DFT results

ordered ZnS0.875Se0.125 (P-4m2, no. 115), In_Zn center (site 3 of 4), In doping level: 12.5% / r²SCAN+D3(BJ) / calculated largest gap near EF 1.315 eV / calculated energy of the lowest unoccupied state relative to the highest occupied state 0.000 eV
lanthanum yttrium selenide (La4YSe5) (I4/mmm, no. 139), (1 1 0) surface, 11.9 Å thin film / hybrid DFT (HSE06) (remark: doubtful: it includes the strain energy of another functional's geometry) / surface energy σ 0.49 J/m2
Ca-Mg compound Ca4Mg (I4/m, no. 87), (1 1 0) surface, 13.6 Å thin film / hybrid DFT (HSE06) / calculated VBM–CBM gap 0.00 eV
corundum-type indium oxide (R-3c, no. 167) / hybrid DFT (HSE06) / enthalpy of formation -1.61 eV per atom; vs measured: formation enthalpy -925.92 kJ/mol (α, 298 K)
magnesium lanthanum manganese oxide (MgLa2MnO6) (R-3, no. 148), (11-20) surface, 5.5 Å thin film / HISS / calculated VBM–CBM gap 3.58 eV
thallium lithium manganese hydride (Tl2LiMnH6) (P-3m1, no. 164) / DFT (r2SCAN) / bulk modulus B 20 GPa
Mg-Ir-Bi compound Mg6IrBi2 (P31m, no. 157), Mn_Ir center, substituted fraction x = 1/6 / PBEsol+DMFT / largest long-lived d-shell local moment in the paramagnetic state 3.422 Bohr magnetons / largest instantaneous d-electron local moment 3.546 Bohr magnetons
zirconium aluminum nitride (Zr4AlN2) (Cmcm, no. 63) / WC (remark: doubtful: it includes the strain energy of another functional's geometry) / enthalpy of formation -1.43 eV per atom
scandium aluminum tungsten oxide (Sc3Al3WO12) (R3, no. 146), Vac_Al[0] center, 38-atom supercell, referenced to the pure elements / DFT (r2SCAN) / formation energy E_f 10.28 eV
Ag-Cu compound Ag2Cu7 (I4/mmm, no. 139), (1 1 0) surface, 7.7 Å thin film / DFT (r2SCAN) / average distance from each atom to its closest neighbor 2.470 Å / distance between the top and bottom atomic planes of the slab 6.202 Å / separation of the closest pair of atoms 2.395 Å
ordered Hf0.5Zr0.5Ta2 (F-43m, no. 216), vanadium-for-hafnium substitution, substituted fraction x = 1/4 / DFT (r2SCAN) / density of states within about 0.4 eV of the Fermi energy 1.509 states/eV per atom / near-EF spin polarization -21.53 % / net spin magnetization integrated over the cell 7.754 Bohr magnetons / highest spin moment of any atom 2.522 Bohr magnetons
scheelite lutetium phosphate / SOGGA11 / calculated largest gap near EF 6.292 eV / calculated energy of the lowest unoccupied state relative to the highest occupied state 6.292 eV; vs measured: LuPO4 (I41/amd): band gap 8.3 eV